Computed values

Task: estimate the DD-RSH-CAM result for the point defect C_i in monoclinic HfO2 in P21/c (remark: a lower state may be missing; a further charge may be stable; this method missed its lab check).
Answer: lowest stable charge -2 e

Q: What does HSE06 (partly with r2SCAN force constants) + T-matrix and Boltzmann transport give for the point defect Ba_Si in diamond cubic Si (charge +1, 1 unpaired electron, Ba relaxed off the site, no free-carrier scattering) (remark: the same calculation in r2SCAN missed its lab check on dopants that give free carriers; leaves out scattering by the defect's spin or reorientation; from a small supercell, whose images affect the defect strongly; rough, as an atom is too loosely held to be harmonic)?
A: The threshold defect concentration (lowering the lattice thermal conductivity at 300 K by 10%) is 7.3e+17 cm⁻³ and the threshold defect concentration (lowering the lattice thermal conductivity at 300 K by 50%) is 1.8e+19 cm⁻³.

Q: What does DFT-HSE06 give for the Ge_Al–Ge_Al complex in wurtzite AlN (in its lowest form at each charge) (remark: the pair may not be bound; not checked against measurements)?
A: The relaxation volume (charge +2, Fermi level at the valence band top) is 1.7 Å³, the relaxation volume (charge +2, Fermi level at the conduction band bottom) is 15.7 Å³, the slope of the formation energy with tensile biaxial strain in the (001) plane (charge +2, Fermi level at the valence band top) is 189 meV/% and the slope of the formation energy with tensile strain under uniaxial stress along [100] (charge +2, Fermi level at the valence band top) is 67 meV/%.

Q: What does PBE0-D3(BJ)/SMD//B3LYP-D4 with no outer waters and a literature proton hydration energy give for the loss of H⁺ from [TaO(C6H4O2)(OH)2(H2O)]⁻ to give [TaO(C6H4O2)(OH)3]²⁻ in aqueous solution (ligand, in any protonation state: catecholate) (remark: the same calculation in ωB97M-V/SMD missed its lab check; the method's mean absolute error on like measurements is 4.1 log units)?
A: The pKa at 25 °C is 13.1.

Q: What does HSE06 on r2SCAN+rVV10 geometries give for fluorine-doped 2H-MoSe2 (P63/mmc) at a doping concentration of 2.0×10²¹ cm⁻³ (6.25% of Se sites) (bulk layered crystal, periodic array of neutral dopants, at the undoped r2SCAN+rVV10 lattice, site symmetry m, no spin-orbit coupling) (remark: not checked against measurements)?
A: The computed band gap of the undoped host is 1.387 eV.

Task: estimate the r2SCAN with a full core hole result for an O atom (neighbours Ga at 1.83 Å (which has 4 O), Zn at 1.95 Å (4 O), In at 2.08 Å (5 O)) in amorphous indium gallium zinc oxide with an atomic ratio of In:Ga:Zn = 3:1:1 (defect-free, quenched sample 8, 1 eV broadening, energy scale calibrated to ZnO's measured peak) (remark: such values missed their lab check; a learned potential made the glass).
Answer: onset of the O K-edge absorption (where the cross-section reaches 0.25 Mb) 532.06 eV, centroid of the O K-edge absorption (over 528 to 548 eV) 538.69 eV, peak energy of the O K-edge absorption (1st of 3 peaks) 533.8 eV, peak energy of the O K-edge absorption (2nd of 3 peaks) 535.5 eV and peak energy of the O K-edge absorption (3rd of 3 peaks) 543.9 eV

Q: What does DFT-r2SCAN give for the Mg_Ru-O_i pair in Ru in P63/mmc (96-site supercell, 1.79 Å apart, sharing no host neighbours, O beside 3 Ru) (remark: not checked against measurements)?
A: The binding energy (positive if they attract) is 1.118 eV.

Task: estimate the DFT-r2SCAN result for rutile GeO2 (P42/mnm) with Ti at 6.25% of the Ge positions and a dopant density of 2.2 × 10²¹ /cm³ (periodic array of neutral dopants, at the undoped r2SCAN lattice, no spin-orbit coupling) (remark: not checked against measurements).
Answer: mean energy of the second-lowest Ti d level in the conduction band (above the valence band edge) 5.91 eV, bottom of the second-lowest Ti d level in the conduction band (above the valence band edge) 5.21 eV, top of the second-lowest Ti d level in the conduction band (above the valence band edge) 6.88 eV, filling of the second-lowest Ti d level in the conduction band 0.0 % and share on Ti of the second-lowest Ti d level in the conduction band 36 %

Task: estimate the rev-vdW-DF2 result for CCHCHCC adsorbed on Rh(100) (remark: this method missed its lab check).
Answer: formation energy (against CH4(g) and H2(g)) 5.21 eV

Q: What does r2SCAN+rVV10 on r2SCAN geometries give for one impact of a neutral 25 eV H atom on amorphous SiO2 with 4.1 Si-CH3 per nm² (incident along the normal, on a line that passes 0.98 Å from H 1.2 Å above the top and 1.54 Å from H 1.4 Å above the top, slab at 0 K, at the moment of the greatest force on the projectile) (remark: not checked against measurements; one trajectory, not a mean; a learned potential made the glass)?
A: The potential energy (relative to the slab at rest and the projectile far away) is 10.64 eV.

Task: estimate the DFT-r2SCAN result for a Zn atom (with a share of the trapped electrons; neighbours O at 1.96, 2.01 and 2.04 Å; nearest metal Ga at 2.54 Å; 2.29 Å from the defect) at interstitial H (charge -1; as a hydroxyl; nearest metals Zn at 2.3 Å, Ga at 2.3 Å, Ga at 2.4 Å, Ga at 2.7 Å and Ga at 3.0 Å) in amorphous gallium-zinc oxide (5:1 Ga:Zn) (remark: not checked against measurements; a learned potential made the glass; metals trap two of the electrons; includes a lasting rearrangement of the glass; without the cell's charged background, about 0.2 eV higher per unit of positive charge; with the core hole its sign may differ).
Answer: initial-state Zn 1s binding-energy shift (relative to its element's mean in the defect-free film) 0.40 eV and initial-state Zn 1s binding-energy shift (relative to the same atom without the defect) 0.47 eV

Task: estimate the DFT-r2SCAN result for ZnO:Co (4.17 cat%), layered hexagonal structure with the layers fixed flat (stress-free, one quasi-random Zn46Co2O48 cell) (remark: not checked against measurements; a structure has almost no gap, so the k-mesh may be too coarse).
Answer: energy relative to the wurtzite phase 119.3 meV per formula unit

Task: estimate the DFT-r2SCAN result for the point defect Os_Ti in tetragonal SrTiO3 (charge +4, atom: O with 1 Os at 1.86 Å, 1 Ti at 2.19 Å and 4 Sr at 2.78 to 2.92 Å, 1.9 Å from the defect).
Answer: Bader charge of O (ground state) -1.05 e

Q: What does RPBE//r2SCAN+rVV10 give for the reaction MoF6 → MoF5* + F* (dissociative adsorption) on bare Pt(111) surface (1.07 nm² cell) (remark: r2SCAN+rVV10 missed its lab check on barriers; a structure isn't fully relaxed; its electronic state is in doubt; no saddle was found)?
A: The activation barrier (from the adsorbed state) is 1.37 eV and the overall barrier (largest rise from any state to a later one) is 1.71 eV.

Q: What does r2SCAN+rVV10 give for the reaction GeH4(g) → GeH3* + H* (dissociative adsorption; GeH3 goes to the In atom and H to the P atom) at two bonded surface atoms (bare In and bare P) on clean InP(110) (1.47 nm² cell)?
A: The Ge-In distance at the transition state (a bond that the reaction forms) is 2.84 Å, the H-P distance at the transition state (a bond that the reaction forms) is 1.76 Å, the Ge-H distance at the transition state (a bond that the reaction breaks) is 1.95 Å and the lower bound on the transition state's imaginary frequency is 919 cm-1.

Task: estimate the harmonic transition-state theory on RPBE//rev-vdW-DF2 result for SiH2Cl2* dissociation to SiH2Cl* + Cl* on the CoSi2(110) surface exposing both Co and Si (remark: it probably has a faster way to split; the reactant is unbound in this method, so this means little).
Answer: log10 of the forward rate constant in s⁻¹ (200 °C) 4.4, log10 of the forward rate constant in s⁻¹ (300 °C) 5.7 and log10 of the forward rate constant in s⁻¹ (400 °C) 6.7